We ran transition-state theory on r2SCAN+rVV10 on MoO2Cl2 adsorbed on a full inhibitor layer of butylphosphonic acid (bound by BuPO3H2 + OH* → PC4H10O3* + H2O; 3.4 per nm²), less one molecule per cell, on amorphous MoO3 with 4.1 OH per nm² (a model of molybdenum's native oxide) (1.46 nm² cell, gas at 10 Pa) (remark: not checked against measurements; one patch of a glass that a learned potential made; the reference layer relaxed to a lower form; with estimated vibrations) and found that its base-10 logarithm of the equilibrium fractional coverage of the intact adsorbate at 400 °C, without reactions is -9.1.
When the reaction B2* → 2 B* on Ru/Si-terminated CsCl-type RuSi(110) is calculated with r2SCAN+rVV10//rev-vdW-DF2 (remark: the same calculation in rev-vdW-DF2 missed its lab check), the reaction barrier measured from the adsorbed reactant is 0.72 eV.
We ran r²SCAN on Rh_Si-V_Si pair in Rh2Si (space group No. 62) (remark: this method missed its lab check on diffusion in compounds) and found that its defect formation energy (effective), E_f^eff, for the on-stoichiometry crystal at 300 °C is 2.75 eV.
We ran HISS on chlorine interstitial defect in a-In-Ga-O, In/Ga = 2/1 (at a site where it rests at charge -1 as a chloride ion, with Cl bonded to Ga at 2.51 Å, Fermi level at the conduction band minimum, against ½Cl2) (remark: a learned potential made the glass; not checked against measurements; one site in one model) and found that its formation energy in charge state -1 is -0.65 eV.
When the reaction CH3NC(CH3)NCH* → CH3NC(CH3)NC* + H* on Ru(10-15) is calculated with RPBE//rev-vdW-DF2 (remark: not checked against measurements), the reaction energy relative to isolated adsorbed species, without coadsorbate interactions is -0.65 eV.
We ran PBEsol at r2SCAN's lattice on a defect pair of substitutional N on the O site and substitutional In on the Hf site in m-hafnium oxide (defect charge +4, O site with CN = 3, C1 point symmetry) (remark: the structure may be metastable in r2SCAN) and found that its mean N–O distance (defect N to 2 O neighbours) is 1.275 angstrom.
We ran RPBE//r2SCAN+rVV10 on the reaction O-H* + SiPh(OMe)3 → O-SiPh(OMe)2* + MeOH (first ligand exchange) on low-cristobalite SiO2(101) with 4.9 single silanol groups per square nanometre (cell cross-section 1.63 nm² parallel to the surface) (remark: not checked against measurements) and found that its pre-reaction adsorption energy, negative when bound is 0.05 eV, its overall reaction energy, from separated reactants to separated products is -0.09 eV, its reaction energy at the most stable site found, from separated reactants to separated products is -0.17 eV, its pre-desorption reaction energy, from separated reactants to adsorbed products is -0.13 eV and its energy of desorption of the gaseous product is 0.04 eV.
We ran r²SCAN on the Rh(111)/Mo(110)/Rh(111) heterostructure (fcc/bcc/fcc, 4 atomic planes of Mo) (bottom/middle/top, surface cell ratio 6:5:6, ε_max = 3%, in-plane rotation of close-packed rows between adjacent crystals 19° (lower interface), 19° (upper interface), twin-related leads) (remark: an idealized interface; a lower structure may exist) and found that its vertical distance between the facing atomic planes of Mo and the Rh above it is 2.24 angstrom and its d_min(Mo–Rh) at the top Mo/Rh interface is 2.42 angstrom.
When a Hf atom (bonded to 6 O at 2.06 to 2.33 Å and 1 N at 2.44 Å; 3.4 Å from the defect's centre; 3.4 Å into the amorphous HfO2 from the electrode's outer plane) at C on O's site (in the electrode's outer plane) in a stack of amorphous HfO2 between TiN(001) electrodes with 5.2 more O per nm² is calculated with r²SCAN (remark: one small model of the interface; the stack has a lower, rebuilt form; includes a wider rearrangement of the stack; atoms move off their sites), the ground-state atoms-in-molecules (AIM) charge on Hf is 2.72 e and the number of screening electrons drawn onto the core-hole atom in states within roughly 1 eV of the Fermi energy is 0.23.
When the gas-phase dissociation SiHMe(OEt)⁺ → SiHMe + OEt⁺ (rearranged) is calculated with ωB97M-V//ωB97X-D3(BJ) (remark: not checked against measurements), the fragmentation energy at 0 K is 3.64 eV.
We ran PBE0-D3(BJ)//ωB97X-D3(BJ) on the homogeneous gas reaction InCl3 + SiF2 → In(SiClF2)Cl2 (bond insertion) and found that its enthalpy of reaction at 298 K is -170.2 kJ/mol.
We ran PBEsol on HSE06 geometries on an interstitial H atom in cubic yttrium oxide (space group No. 206) (charge 0, spin 1/2, about C3 symmetry, nucleus: Y with 6 O at 2.25 to 2.33 Å, 4.43 Å from the atom with the most spin, mean of 3 alike) (remark: this charge is never the stable one) and found that its net spin within the atom's Voronoi cell is 0.002 electrons.
We ran a mean-field microkinetic model on r2SCAN+rVV10//rev-vdW-DF2 (worse than guessing on published processes) on thermal ALD of Mo on Mo(110) using Mo(CH2CHCH2)4 and H2O (doses: 10 Pa for 2 s then 100 Pa for 10 s, with 5 s purges) (remark: this model missed its lab check; the precursor already loosens a ligand as it lands; the model has no sink for the precursor's carbon, so any that stays limits growth; saturation is unsure, as dense layers rebuild the surface; no growth of Mo, with solid MoO2 favoured; that may be false, as this functional puts deposition too far uphill) and found that its net Mo atom uptake per ALD cycle at 200 °C is 0.00 atoms/nm² and its net Mo atom uptake per ALD cycle at 300 °C is 0.00 atoms/nm².
When the reaction Si3H8(g) → Si2H5* + SiH3* (dissociative adsorption) at the two atoms of one dimer (bare Ge and bare Ge) on otherwise Cl-covered Ge(001)-2×1 (2.56 nm² cell) is calculated with RPBE//r2SCAN+rVV10 (remark: not checked against measurements; one fragment hasn't reached its own site; other bonds change too), the reaction energy ΔE, separated reactants → product is 0.84 eV.
We ran rev-vdW-DF2//r2SCAN+rVV10 on the reaction P (adatom) + As (top layer) → P (top layer) + As (adatom) (incorporation of an adatom) on GaAs(110) clean surface (cell cross-section 1.35 nm² parallel to the surface) (remark: not checked against measurements) and found that its incorporation energy (negative if favorable) is -0.15 eV.
When polar orthorhombic (Pca21) Hf0.5Zr0.5O2 with Gd on 12.5% of the cation sites and compensating vacancies on 3.12% of the O sites ((001) film at +2% biaxial strain, one quasi-random Hf14Zr14Gd4O62 cell, single domain, axis 1 the long one and 3 along the polarization as counted from fluorite) is calculated with GGA-PBEsol (remark: not checked against measurements), the second-order elastic constant C11 is 234 GPa, the second-order elastic constant C22 is 321 GPa, the second-order elastic constant C33 is 324 GPa, the second-order elastic constant C23 is 105 GPa, the second-order elastic constant C13 is 81 GPa and the second-order elastic constant C12 is 75 GPa.
When Ni(C2H5)Cl(a) → NiCl(a) + C2H5(a) on the nickel (111) surface is calculated with harmonic transition-state theory on optB88-vdW//rev-vdW-DF2 (remark: the same calculation in rev-vdW-DF2 missed its lab check on barriers), the log10 kf(200 °C) in s⁻¹ is 7.6, the log10 kf(300 °C) in s⁻¹ is 8.5, the log10 kf(400 °C) in s⁻¹ is 9.1 and the log10 of the reverse rate constant in s⁻¹ at 300 °C, per site at unit coverages is 11.8.
We ran r²SCAN on an O atom (bonded to 2 Ga and 1 Zn; 3.20 Å from the defect) at interstitial H (charge -1; as H on metal; nearest metals Zn at 1.6 Å, Ga at 1.8 Å, Zn at 2.8 Å, Zn at 2.9 Å and Ga at 2.9 Å) in amorphous In-Ga-Zn-O (In:Ga:Zn = 1:3:2) (remark: not checked against measurements; a learned potential made the glass; usually not the lowest form at this charge; without the cell's charged background, about 0.2 eV higher per unit of positive charge; with the core hole its sign may differ) and found that its O 1s binding energy shift in the initial-state approximation, relative to the O mean in the pristine film is 0.12 eV and its initial-state O 1s core-level binding energy shift relative to the same atom in the defect-free structure is 0.16 eV.
When a defect pair of a substitutional Zn impurity and a substitutional As impurity in silicon-I (most stable geometry for each charge state) is calculated with DD-r2SCAN (remark: the spin is unsure), the lowest principal elastic dipole moment at charge +1 and EF = Ev (positive sign: defect expands the lattice) is 0.4 eV, the intermediate principal value of the elastic dipole tensor (positive = expansive) for charge state +1, Fermi level at the VBM is 0.4 eV and the P_max(q = +1, EF = E_VBM), largest eigenvalue of the elastic dipole tensor (positive = expansion) is 7.9 eV.
We ran rev-vdW-DF2 on the splitting of CH3NCH2* into CH3N* and CH2* on the CoSi2(111) surface with silicon as the outermost layer (remark: this method missed its lab check) and found that its reaction barrier measured from the adsorbed reactant is 1.02 eV and its ETS − E(gas-phase reactant) is -0.48 eV.
We ran ωB97M-V//r2SCAN+rVV10 on the reaction H* + H* → H2(g) (recombinative desorption; both atoms leave one Ge atom) with both atoms from the first of two neighbouring top atoms that aren't dimerised (GeH-H and GeH-H) on H-covered Si(001)-2×1, with its top layer of Ge (2.36 nm² cell) (remark: not checked against measurements; includes a rearrangement after desorption) and found that its energy of desorption of the gaseous product is -0.17 eV.
When a single N-for-O substitution in an amorphous oxide with cation composition In:Ga:Zn = 1:1:4 (4-fold O site, pre-defect Zn–O distances 1.99/2.03/2.04/2.09 Å) is calculated with DD-PBE0 (remark: a learned potential made the glass; not checked against measurements, and a related check on crystals missed; a single hole may be bound too weakly; one site in one model), the (0/+1) charge transition level below the CBM is 1.32 eV, the (-1/0) charge transition level below the CBM is 1.46 eV, the (0/+1) charge transition level above the VBM is 1.97 eV and the (-1/0) charge transition level above the VBM is 1.84 eV.
When a defect pair of an interstitial H atom and substitutional C on the N site in sinoite (disilicon dinitride oxide) (charge -1, spin 1/2, about C1 symmetry, nucleus: C with 1 H at 1.76 Å and 3 Si at 1.77 to 1.78 Å, part of the defect, 1.76 Å from the atom with the most spin) is calculated with PBEsol on HSE06 geometries (remark: this charge is never the stable one), the isotropic ¹³C hyperfine coupling constant is 45.2 MHz, the dipolar part of the ¹³C hyperfine interaction, (A∥ − A_iso)/2 is 28.6 MHz and the net spin within the atom's Voronoi cell is 0.317 electrons.
We ran r²SCAN on a near-interface N dangling bond back-bonded to three Ga for Si3N4 on polar Al0.25Ga0.75N faces (in the Al0.25Ga0.75N, 1.0 Å away from interface 2 with Si3N4, nitrogen face (000-1)) (remark: one site in one model; shallow levels aren't counted) and found that its energetically favoured charge state with EF at the top of the Al0.25Ga0.75N valence band is 0.00 e and its lowest-energy charge state with the Fermi level at the Al0.25Ga0.75N CBM is -1 e.
When substitutional Ge on the B site in c-boron nitride (charge state +1, free-carrier scattering neglected, defect concentration 1 × 10²⁰ cm⁻³, T = 300 K, RTA) is calculated with r2SCAN + T-matrix and Boltzmann transport (remark: this method missed its lab check on dopants that give free carriers; the defect's scattering is probably a little low), the phonon frequency at 50% thermal conductivity accumulation is 12 THz and the mean free path below which phonons carry 50% of the heat is 91 nm.
When a Zn atom (bonded to 4 O; to 5 O without the defect; 2.05 Å from the defect) at an O vacancy (charge 0; the missing O was bonded to 2 Ga and 1 Zn; nearest metals Ga at 1.4 Å, Ga at 1.5 Å, Zn at 2.1 Å, Ga at 2.8 Å and Ga at 3.7 Å) in amorphous In-Ga-Zn-O (In:Ga:Zn = 2:1:1) is calculated with r²SCAN (remark: such values missed their lab check; a learned potential made the glass), the QCC C_Q for Zn-67 is -41.6 MHz and the ηQ is 0.74.
When the reaction Si-N + HF → Si-F + H-N of one molecule with one Si-N bond in a-SiOCN containing 11 at.% H (Si40O40N18C10H14 cell) (for one 1.75 Å bond chosen to give a low-energy product, with 2 O plus 2 N around the Si under attack and 3 Si around the leaving N, at 125° and 126° to the bond) is calculated with transition-state theory on r2SCAN+rVV10 (remark: not checked against measurements; the glass is a bond-switching model; no tunnelling or back reaction), the base-10 logarithm of the ZPE-inclusive rate prefactor in s⁻¹ at 25 °C is 12.8, the lg k at 400 °C (rate constant k in s⁻¹, reactant molecule already beside the bond) is 5.6, the common logarithm of the rate per bond in s⁻¹ at sorption equilibrium with 1 bar of gas at 400 °C is 1.8, the base-10 logarithm of the ZPE-inclusive rate prefactor in s⁻¹ at 400 °C is 12.5, the lg k at 900 °C (rate constant k in s⁻¹, reactant molecule already beside the bond) is 8.4 and the common logarithm of the rate per bond in s⁻¹ at sorption equilibrium with 1 bar of gas at 900 °C is 3.3.
We ran optB88-vdW//r2SCAN+rVV10 on (cyclopentadienyl)tris(dimethylamido)hafnium adsorbed on AlN(0001) with three NH2 and one NH3 per four surface Al atoms (cell footprint 1.00 nm²) (remark: not checked against measurements; the polar slab has an unscreened field) and found that its adsorption energy for molecular (undissociated) adsorption, negative if favourable is -1.00 eV.
When an O atom (bonded to 2 In and 1 Zn at 1.89 to 2.09 Å) in amorphous InGaZnO4 with a low mass density of 4.75 g cm⁻³ (quenched sample no. 3, free of defects) is calculated with r2SCAN with semicore states (remark: such values missed their lab check; a learned potential made the glass), the ¹⁷O C_Q is 5.24 MHz.
When gaseous Mo(NH2)5 is calculated with PBE0-D3(BJ), the shortest Mo-N distance, centre to ligand is 1.936 angstrom, the longest molybdenum-nitrogen distance from centre to ligand is 1.976 angstrom, the IAO net atomic charge on the central molybdenum atom is 1.59 e and the central-atom Mo charge from Bader charge analysis is 2.40 e.
We ran LC-ωPBE-D3(BJ)/SMD//B3LYP-D4 on the aqueous cleavage of the Si-O bond of Si(OH)2-O in the ring Si(OH)2O(Si(OH)2O) (a cluster model of strained SiO2) by OH⁻ (1 M etchant, 3 more waters treated explicitly, associative channel) (remark: this method missed its lab check) and found that its largest free energy barrier at 25 °C measured from the reactants or any preceding minimum is 39.1 kJ/mol and its log10 of the pseudo-first-order Eyring rate constant per bond in s⁻¹ at 25 °C and 1 mol/L etchant is 6.0.
We ran r2SCAN ΔSCF on r2SCAN+rVV10 geometries on a Cl atom (bonded to 3 Rh of the surface) of reacted NbCl5 (split into Cl4Nb (on Rh) and Cl (on Rh)) on bare Rh(111) (coverage 1.01 per nm²) (remark: its lab check passed, but had no case like this; other products may be lower) and found that its Cl 2p3/2 BE (vs. EF, one-point calibration to experiment) is 198.58 eV.